DFT results

zinc chromium oxide (Zn3Cr3O8) (No. 166) by r²SCAN+U -> imaginary part of the dielectric constant due to interband transitions at 3 eV 0.32, imaginary part of the dielectric constant due to interband transitions at 5 eV 3.4
Ba8RhPd2Pt (Cmmm) by r2SCAN -> imaginary part of the dielectric constant due to interband transitions at 0.5 eV 23, imaginary part of the dielectric constant due to interband transitions at 0.75 eV 24, imaginary part of the dielectric constant due to interband transitions at 1 eV 21, imaginary part of the dielectric constant due to interband transitions at 1.25 eV 20, imaginary part of the dielectric constant due to interband transitions at 1.5 eV 18, imaginary part of the dielectric constant due to interband transitions at 2 eV 8.0
Mg3AgAu5 intermetallic (No. 193) by r2SCAN -> imaginary part of the dielectric constant due to interband transitions at 3 eV 5.1, imaginary part of the dielectric constant due to interband transitions at 5 eV 4.2
Ba2LuReO6 (Fm-3m) by r2SCAN -> imaginary part of the dielectric constant due to interband transitions at 3 eV 0.29, imaginary part of the dielectric constant due to interband transitions at 5 eV 4.2
NiRh2Pt (I-4m2) by r2SCAN -> imaginary part of the dielectric constant due to interband transitions at 3 eV 14, imaginary part of the dielectric constant due to interband transitions at 5 eV 4.8
Ti5Si3N (No. 193) by r2SCAN -> imaginary part of the dielectric constant due to interband transitions at 3 eV 15, imaginary part of the dielectric constant due to interband transitions at 5 eV 9.3
SrIr3Sn2 intermetallic (No. 191) by r2SCAN -> imaginary part of the dielectric constant due to interband transitions at 3 eV 8.2, imaginary part of the dielectric constant due to interband transitions at 5 eV 5.8
CuAuSi (Fmmm) by r2SCAN -> imaginary part of the dielectric constant due to interband transitions at 0.5 eV 15, imaginary part of the dielectric constant due to interband transitions at 0.75 eV 25, imaginary part of the dielectric constant due to interband transitions at 1 eV 23, imaginary part of the dielectric constant due to interband transitions at 1.25 eV 24, imaginary part of the dielectric constant due to interband transitions at 1.5 eV 32, imaginary part of the dielectric constant due to interband transitions at 2 eV 28
ordered Ba0.8Ca0.2Mg (No. 123) by r2SCAN -> imaginary part of the dielectric constant due to interband transitions at 3 eV 6.4, imaginary part of the dielectric constant due to interband transitions at 5 eV 2.1
Sc4BiSb3 (I4/mmm) by r²SCAN+rVV10 -> imaginary part of the dielectric constant due to interband transitions at 3 eV 15, imaginary part of the dielectric constant due to interband transitions at 5 eV 7.3
silver gold antimonide (Ag2Au8Sb) (No. 123) by r2SCAN -> imaginary part of the dielectric constant due to interband transitions at 0.5 eV 146, imaginary part of the dielectric constant due to interband transitions at 0.75 eV 66, imaginary part of the dielectric constant due to interband transitions at 1 eV 35, imaginary part of the dielectric constant due to interband transitions at 1.25 eV 18, imaginary part of the dielectric constant due to interband transitions at 1.5 eV 11, imaginary part of the dielectric constant due to interband transitions at 2 eV 9.7
Ba2PdBi6 intermetallic (No. 164) by r²SCAN+rVV10 -> imaginary part of the dielectric constant due to interband transitions at 3 eV 9.9, imaginary part of the dielectric constant due to interband transitions at 5 eV 5.9
hafnium zirconium tantalum nitride (Hf2Zr3TaN6) (No. 12) by r2SCAN -> imaginary part of the dielectric constant due to interband transitions at 3 eV 1.5, imaginary part of the dielectric constant due to interband transitions at 5 eV 3.1
Au4BiSb3 (Pm-3m) by r2SCAN -> imaginary part of the dielectric constant due to interband transitions at 3 eV 6.6, imaginary part of the dielectric constant due to interband transitions at 5 eV 3.3
Y4RhAg3 intermetallic (No. 123) by r2SCAN -> imaginary part of the dielectric constant due to interband transitions at 0.5 eV 67, imaginary part of the dielectric constant due to interband transitions at 0.75 eV 35, imaginary part of the dielectric constant due to interband transitions at 1 eV 18, imaginary part of the dielectric constant due to interband transitions at 1.25 eV 9.3, imaginary part of the dielectric constant due to interband transitions at 1.5 eV 6.5, imaginary part of the dielectric constant due to interband transitions at 2 eV 6.5
Ac2BiHO (I-4m2) by r2SCAN -> imaginary part of the dielectric constant due to interband transitions at 3 eV 9.4, imaginary part of the dielectric constant due to interband transitions at 5 eV 7.2
calcium silver germanide (CaAgGe) (No. 44) by r2SCAN -> imaginary part of the dielectric constant due to interband transitions at 3 eV 16, imaginary part of the dielectric constant due to interband transitions at 5 eV 5.4
SrPdPtGa2 intermetallic (No. 129) by r2SCAN -> imaginary part of the dielectric constant due to interband transitions at 3 eV 5.5, imaginary part of the dielectric constant due to interband transitions at 5 eV 4.5
hafnium copper phosphide (Hf4CuP) (No. 124) by r2SCAN -> imaginary part of the dielectric constant due to interband transitions at 3 eV 12, imaginary part of the dielectric constant due to interband transitions at 5 eV 9.1
MgGa intermetallic (No. 88) by r2SCAN -> imaginary part of the dielectric constant due to interband transitions at 3 eV 15, imaginary part of the dielectric constant due to interband transitions at 5 eV 2.7
LaYRh2Ga2 (P-3m1) by r2SCAN -> imaginary part of the dielectric constant due to interband transitions at 3 eV 12, imaginary part of the dielectric constant due to interband transitions at 5 eV 4.2
ScNbGaC (P-6m2) by r2SCAN -> imaginary part of the dielectric constant due to interband transitions at 3 eV 12, imaginary part of the dielectric constant due to interband transitions at 5 eV 9.2
UCoAl4 intermetallic (No. 189) by r2SCAN -> imaginary part of the dielectric constant due to interband transitions at 3 eV 18, imaginary part of the dielectric constant due to interband transitions at 5 eV 9.4
palladium platinum germanide (PdPtGe2) (No. 26) by r2SCAN -> imaginary part of the dielectric constant due to interband transitions at 0.5 eV 47, imaginary part of the dielectric constant due to interband transitions at 0.75 eV 44, imaginary part of the dielectric constant due to interband transitions at 1 eV 26, imaginary part of the dielectric constant due to interband transitions at 1.25 eV 22, imaginary part of the dielectric constant due to interband transitions at 1.5 eV 23, imaginary part of the dielectric constant due to interband transitions at 2 eV 22
tantalum tungsten molybdenum boride (TaW2MoB4) (No. 25) by r2SCAN -> imaginary part of the dielectric constant due to interband transitions at 0.5 eV 71, imaginary part of the dielectric constant due to interband transitions at 0.75 eV 59, imaginary part of the dielectric constant due to interband transitions at 1 eV 45, imaginary part of the dielectric constant due to interband transitions at 1.25 eV 34, imaginary part of the dielectric constant due to interband transitions at 1.5 eV 28, imaginary part of the dielectric constant due to interband transitions at 2 eV 17
LaPtSn2 intermetallic (No. 71) by r2SCAN -> imaginary part of the dielectric constant due to interband transitions at 3 eV 16, imaginary part of the dielectric constant due to interband transitions at 5 eV 9.0
cerium actinium chromium oxide (CeAc2CrO6) (No. 225) by r²SCAN+U -> imaginary part of the dielectric constant due to interband transitions at 3 eV 0.31, imaginary part of the dielectric constant due to interband transitions at 5 eV 1.1
ScPS (No. 129) by r2SCAN -> imaginary part of the dielectric constant due to interband transitions at 3 eV 11, imaginary part of the dielectric constant due to interband transitions at 5 eV 9.9
calcium gold bismuth oxide (Ca4AuBiO) (No. 107) by r²SCAN+rVV10 -> imaginary part of the dielectric constant due to interband transitions at 3 eV 8.0, imaginary part of the dielectric constant due to interband transitions at 5 eV 7.4
Au2Zn8Ga intermetallic (No. 12) by r2SCAN -> imaginary part of the dielectric constant due to interband transitions at 3 eV 11, imaginary part of the dielectric constant due to interband transitions at 5 eV 3.0
Sc5Rh6Ga intermetallic (No. 71) by r2SCAN -> imaginary part of the dielectric constant due to interband transitions at 3 eV 8.1, imaginary part of the dielectric constant due to interband transitions at 5 eV 15
ScMg8Au6 intermetallic (No. 148) by r2SCAN -> imaginary part of the dielectric constant due to interband transitions at 3 eV 9.4, imaginary part of the dielectric constant due to interband transitions at 5 eV 4.7